(CH3)3CNH2_ads on nickel (111) by r2SCAN+rVV10//rev-vdW-DF2 (remark: the same calculation in rev-vdW-DF2 missed its lab check) -> adsorption energy E_ads (negative = bound) -1.36 eV, formation energy E_f with respect to gaseous CH4, NH3 and H2 1.57 eV
OH-terminated amorphous Al2O3 (7.2 OH nm⁻²), tricarbonyl(trimethylenemethane)ruthenium adsorbed on a full inhibitor layer of (dimethylamino)trimethylsilane (bound by SiMe3(NMe2) + H* → SiC3H9* + C2H7N; 2.7 per nm²), cell footprint 1.11 nm² by optB88-vdW//r2SCAN+rVV10 (remark: not checked against measurements; one patch of a glass that a learned potential made; the slab has a lower form) -> molecular ΔE_ads (negative for binding) -0.86 eV
polar orthorhombic (Pca21) ZrO2 with Pr on 6.25% of the cation sites and compensating vacancies on 1.56% of the O sites, stress-free, one quasi-random Zr30Pr2O63 cell, single domain, axis 1 the long one and 3 along the polarization as counted from fluorite by GGA-PBEsol (remark: not checked against measurements) -> C44 76 GPa, C55 72 GPa, C66 103 GPa
ZnO, Cu_{Zn}, charge 0, spin 1/2, about Cs symmetry, nucleus: Cu with 4 O at 1.89 to 2.01 Å, part of the defect and with the most spin by r2SCAN on HSE06 geometries (remark: not checked against measurements; its structure isn't quite that of the measured centre) -> copper-63 quadrupolar coupling constant -142 MHz
gas-phase dissociative ionization e⁻ + SiBr(OMe) → Si(OMe)⁺ + Br + 2 e⁻ by ωB97M-V//ωB97X-D3(BJ) (remark: not checked against measurements) -> 0 K thermochemical threshold energy 10.00 eV
In2O3 (cubic, Ia-3) with 6.25% W occupancy of the In sublattice (1.9×10²¹ cm⁻³), ordered neutral dopants, site CN = 6 (O neighbors), undoped-host lattice (r2SCAN), site sym. 2, w/o SOC by LAK on r2SCAN geometries (remark: the same calculation in HSE06 missed its lab check; another form is close in energy, and other methods may prefer it) -> calculated change in Eg with doping (host-like valence edge to host-like conduction edge) 0.170 eV
dissociative attachment (e + AuF → Au⁻ + F, gas phase) by r2SCAN-D4//ωB97X-D3(BJ) (remark: not checked against measurements) -> 0 K thermochemical threshold energy 0.89 eV
amorphous SiO2 with 1.4 free OH per nm², one impact of a neutral 50 eV Ar atom, incident at 75° from the normal, on a line that passes 1.57 Å from O 0.6 Å below the top and 1.87 Å from O 0.4 Å below the top, slab at 0 K, depths below the host's highest atom, negative above it by r2SCAN molecular dynamics (remark: one trajectory, not a mean; a learned potential made the glass) -> projectile kinetic energy at 0.8 fs 50.01 eV, projectile kinetic energy at 5 fs 49.99 eV, projectile kinetic energy at 9.2 fs 49.96 eV, projectile kinetic energy at 13.4 fs 49.69 eV, projectile kinetic energy at 17.6 fs 48.28 eV, projectile kinetic energy at 21.9 fs 44.66 eV
Mn in place of one Ir atom in the top plane of the Ir(100) surface by rev-vdW-DF2 (remark: this method missed its lab check on pure metals; the real surface reconstructs, unlike this one) -> formation energy of substitutional Mn with respect to an isolated Mn atom and elemental solid Ir -4.54 eV, segregation energy relative to the equivalent site 3.8 Å below the surface (negative if this site is favored) -0.17 eV
tetragonal HfO2, Gd_{Hf} by DD-RSH-CAM (remark: this charge state isn't settled) -> Gd–O nearest-neighbour bond length for charge +1 2.20 angstrom, off-centre displacement of the Gd atom at charge +1 0.05 angstrom, Gd–O nearest-neighbour bond length for charge -1 2.27 angstrom, off-centre displacement of the Gd atom at charge -1 0.00 angstrom
nitrogen incorporated in place of oxygen in an amorphous oxide of In, Ga and Zn in the atomic ratio 5:1:3, at an O site originally bonded to In at 2.07 Å, Zn at 2.15 Å, In at 2.23 Å, In at 2.34 Å, Fermi level at the conduction band minimum, against ½N2 and ½O2 by HSE (remark: a learned potential made the glass; not checked against measurements, and a related check on crystals missed; a single hole may be bound too weakly; one site in one model; may include the glass's own relaxation) -> E_form, charge state 0 4.47 eV
F-43m InAs host with selenium incorporated at 3.7% of the arsenic lattice positions (6.6×10²⁰ cm⁻³), periodically repeated neutral impurity, at the pure host's r2SCAN+rVV10 lattice constants, SOC not included by LAK on r2SCAN geometries (remark: not checked against measurements) -> Fermi energy referenced to the CBM (RBA, dopant-free host, same electron density) 1.214 eV, Fermi-level DOS of the undoped crystal in the rigid-band approximation (RBA) at the same electron density n 3.6e+21 per eV per cm³
organosilicate glass (SiCOH) with 25% of its bridges as Si-CH2-Si (Si32C16O48H32 model), one Ne atom, site: bottleneck of one cell, ring atoms: 8 Si, 2 C, 6 O, center to nearest atom of undisturbed glass: 2.15 Å, closest contact: Ne–H 2.24 Å by r2SCAN on r2SCAN+rVV10 geometries (remark: not checked against measurements; the glass is a bond-switching model) -> permeation activation energy EP (maximum along the most favorable pathway through the glass, measured from the free gas) 0.40 eV, overall diffusion barrier along the optimal minimum-energy path (MEP) through the glass, referenced to the lowest-energy site 0.46 eV
gaseous SnO⁺, doublet, cation of: tin monoxide by ωB97X-D3(BJ) -> R_Sn–O 1.967 angstrom
In-Ga-Zn oxide (amorphous, 5:1:6 metal atomic ratio), O atom (neighbours Zn at 1.97 Å (which has 3 O), Zn at 1.99 Å (4 O), Zn at 2.00 Å (4 O), In at 2.33 Å (6 O); 2.31 Å from the defect) at an O vacancy (charge +1; the missing O was bonded to 4 Zn; nearest metals Zn at 1.8 Å, Zn at 1.8 Å, Zn at 1.9 Å, Zn at 2.1 Å and Ga at 3.4 Å) by LAK on r2SCAN geometries (remark: not checked against measurements; a learned potential made the glass; it may ionize in a larger cell; this form is never the stable one in HSE06) -> ¹⁷O isotropic hyperfine coupling constant -48.0 MHz, smallest-magnitude principal value of the ¹⁷O hyperfine tensor -40.6 MHz, intermediate-magnitude principal value of the ¹⁷O hyperfine tensor -41.0 MHz, ¹⁷O hyperfine principal value (largest in magnitude) -62.4 MHz
uncovered TiN(100) vs. amorphous Si3N4 functionalized with NH2 at 4.3/nm² and NH at 4.3/nm², initial uptake of RuO4 after the inhibitor butylamine (100 Pa; a full layer wherever it stays), precursor pressure of 10 Pa by transition-state theory on r2SCAN+rVV10 (no better than guessing on published processes) (remark: this method missed its lab check on sticking probabilities; first steps on ideal surfaces, not a film's selectivity; one patch of a glass that a learned potential made; the slab has a lower form; this approach missed its lab check on selectivity; uptake on Si3N4 may be too low; uptake on TiN(100) is rough) -> log10(rate on TiN(100) / rate on Si3N4) at 250 °C 1.0
Cl⁻ formation from gaseous MoCl2(CO) by electron-induced ion-pair dissociation, leaving MoCl(CO)⁺ by ωB97M-V//ωB97X-D3(BJ) (remark: not checked against measurements; a ground state's spin is unsure) -> 0 K thermochemical threshold energy 7.93 eV
gas-phase ligand exchange Rh(cod)Cp + AlH3 → RhH(cod) + AlH2Cp, cod: 1,5-cyclooctadiene by transition-state theory with Eckart tunneling on PBE0-D3(BJ)//ωB97X-D3(BJ) (remark: not checked against measurements; in ωB97M-V at 300 °C it's limited by the products' separation, so only an upper bound; one step's saddle wasn't found in DFT) -> log10 of the bimolecular rate constant in cm³/(molecule·s) at 100 °C (high-pressure limit) -23.5, log10 of the bimolecular rate constant in cm³/(molecule·s) at 200 °C (high-pressure limit) -20.0, log10 of the bimolecular rate constant in cm³/(molecule·s) at 300 °C (high-pressure limit) -17.7, log10 of the bimolecular rate constant in cm³/(molecule·s) at 400 °C (high-pressure limit) -16.1
gas-phase dissociative ionization e⁻ + SnMeF → SnMe + F⁺ + 2 e⁻ by PBE0-D3(BJ)//ωB97X-D3(BJ) (remark: not checked against measurements) -> 0 K thermochemical threshold energy 22.39 eV
wurtzite Al0.75Sc0.25N with Ga on 8.33% of the cation sites, stress-free, one quasi-random Al32Sc12Ga4N48 cell, single domain by DFT-LDA (remark: not checked against measurements) -> C11 324 GPa, C12 154 GPa, C13 135 GPa, C33 240 GPa, C44 99 GPa
the gas-phase ion-pair formation e⁻ + RuO2(OH) → RuO(OH)⁺ + O⁻ + e⁻ by PBE0-D3(BJ)//ωB97X-D3(BJ) (remark: not checked against measurements) -> 0 K thermochemical threshold energy 11.71 eV
S-doped GaN (P63mc, 2.08% of N sites substituted, 9.2×10²⁰ cm⁻³), neutral dopants in a periodic supercell, undoped r2SCAN lattice parameters, without SOC by LAK on r2SCAN geometries (remark: not checked against measurements) -> folding-corrected band slope dE/dk at the Fermi surface relative to the undoped band's 0.99, unfolded-band spectral weight at kF 97 %, contribution of sulfur orbitals to the band on the Fermi surface (FS) 0.7 %, projected weight of the undoped band on the atom to be replaced, at the Fermi surface 1.3 %
gas-phase electron-impact dissociative ionization ZnFBr + e⁻ → Br⁺ + ZnF + 2e⁻ by CCSD(T)//ωB97X-D3(BJ) (remark: not checked against measurements) -> 0 K thermochemical threshold energy 15.59 eV
Si, Ga_{Si}-Pt_{Si} associate, total spin moment of 1 μB in the 0 charge state and 0 μB in the -1 charge state by r²SCAN (remark: the spin is unsure; such values missed their lab check) -> ΔE_rel at q = 0, initial geometry q = -1 0.15 eV, Huang–Rhys factor S for relaxation in charge state 0 from the geometry of charge state -1 11, ħω_eff, charge state q = 0, along the 0/-1 configuration coordinate 13 meV, ΔE_rel at q = -1, initial geometry q = 0 0.14 eV, Huang–Rhys factor S for relaxation in charge state -1 from the geometry of charge state 0 11, ħω_eff, charge state q = -1, along the 0/-1 configuration coordinate 13 meV
a C dangling bond (backed by three Si) near the interface of SiO2 on the polar faces of 4H-SiC (model 3), 0.7 Å into the 4H-SiC from interface 2, the C face, (000-1), of 4H-SiC against SiO2, total charge 0, reaction: C• + H2 → C-H + H by HISS (remark: one path at one site in one model; the same calculation in HSE06 missed its lab check) -> initial-state energy relative to the isolated neutral dangling bond and gas-phase H2 0.10 eV, apparent reaction barrier measured from the isolated neutral dangling bond and gaseous H2 0.49 eV, relative energy of the final state (zero: separated neutral dangling bond and H2 gas molecule) 0.15 eV, reaction energy for infinitely separated reactants and products 0.02 eV
reaction AlH3* + CuI* → AlH3I* + Cu* on Cu(111) by harmonic transition-state theory on optB88-vdW//rev-vdW-DF2 (remark: the same calculation in rev-vdW-DF2 missed its lab check on barriers; close to its periodic image, so may depend on the cell's size; the barrier may be too low, as DFT didn't follow the whole path; a lower minimum lies just before the saddle; no saddle was found on the path) -> log10 of the forward rate coefficient in s⁻¹ per surface site at 200 °C, for unit coverages of the reactants 9.8, log10 of the forward rate coefficient in s⁻¹ per surface site at 300 °C, for unit coverages of the reactants 10.4, log10 of the forward rate coefficient in s⁻¹ per surface site at 400 °C, for unit coverages of the reactants 10.9
CH2CH(ads) → CH2(ads) + CH(ads) on PtSi(011) with Si termination, axes b < a < c by harmonic transition-state theory on optB88-vdW//rev-vdW-DF2 (remark: the same calculation in rev-vdW-DF2 missed its lab check on barriers; the surface itself rearranges) -> log10 of the reverse rate constant in s⁻¹ at 300 °C, per site at unit coverages 6.2
amorphous In-Ga-Zn oxide (In:Ga:Zn = 3:1:1), O atom (bonded to 2 Ga at 1.78 to 1.80 Å), defect-free, quenched sample 3 by HSE06 on r2SCAN geometries (remark: such values missed their lab check; a learned potential made the glass; the sign means little, as η is near 1) -> ¹⁷O C_Q -5.32 MHz
amorphous InGaZnO4 with a low mass density of 4.75 g cm⁻³, Zn atom (bonded to 4 O at 1.87 to 2.05 Å), pristine, quenched model 5 by LAK on r2SCAN geometries (remark: such values missed their lab check; a learned potential made the glass) -> ⁶⁷Zn C_Q 27.4 MHz
reaction intermediate of MoCl4 + N2H4 → Mo(NH2)2Cl4 (oxidative addition, gas phase), 2S + 1 = 3, old and new bonds coexisting by PBE0-D3(BJ)//ωB97X-D3(BJ) (remark: not checked against measurements) -> enthalpy minus the summed enthalpies of the isolated reactants, all at 298 K -105.2 kJ mol⁻¹
bare TiN(100), reaction Mo(NtBu)2(NMe2)2 → Mo(NtBu)2(NMe2)* + NMe2* (Mo(NtBu)2(NMe2)2 = bis(tert-butylimido)bis(dimethylamido)molybdenum) at a full inhibitor layer of butylphosphonic acid (bound by BuPO3H2 → PC4H10O3* + ½ H2; 5.6 per nm²), less one molecule per cell,, 1.78 nm² cell, gas at 10 Pa by transition-state theory on optB88-vdW//r2SCAN+rVV10 (remark: not checked against measurements; from a constrained structure, not a true saddle; the final products' energy is unknown; with estimated vibrations) -> log10 of the site-normalised net rate (s⁻¹) at 150 °C, parallel reactions not considered -82.2, log10 of the site-normalised net rate (s⁻¹) at 250 °C, parallel reactions not considered -67.9, log10 of the site-normalised net rate (s⁻¹) at 350 °C, parallel reactions not considered -58.2
aqueous Ga(OH)2(H2O)-PH2 + HCl reaction (Ga–P cleavage, GaP cluster model), explicit solvation by 3 extra waters, 1 molar etchant in preassociated form, bond from metal to entering group formed first by ωB97M-V/SMD//B3LYP-D4 (remark: this method missed its lab check; the metal has fewer neighbors than in many solids, so may react far more easily than its film; the metal may hold too few waters; ωB97M-V's barriers on metals are below measured ones) -> gas-phase electronic component of the free-energy barrier at 25 °C 90.4 kJ mol⁻¹, implicit-solvent correction to the activation free energy at 25 °C -11.9 kJ mol⁻¹, zero-point vibrational energy (ZPVE) contribution to the Gibbs energy of activation at 25 °C -9.7 kJ mol⁻¹, thermal enthalpy component of the free energy barrier at 25 °C -3.5 kJ mol⁻¹, -TΔS term in the Gibbs free energy barrier at 25 °C 8.3 kJ mol⁻¹